First-principles data

Within r2SCAN ΔSCF on r2SCAN+rVV10 geometries, a surface Al atom (bonded to 3 O, and to C of the adsorbate; 0.5 Å above the adsorbate-free surface's top heavy atom) beside reacted AlMe2(OiPr) (split into C4H10AlO (on Al and O) and CH3 (on Al)) on clean α-Al₂O₃(0001) slab (surface coverage 0.73 nm⁻²) (remark: its lab check passed, but had no case like this; its calibration, in a metal, may not carry over; other products may be lower) is found to have an EB(Al 2p3/2) (adsorbate-free surface E_vac = 0, calibrated to one experimental line) of 78.08 eV.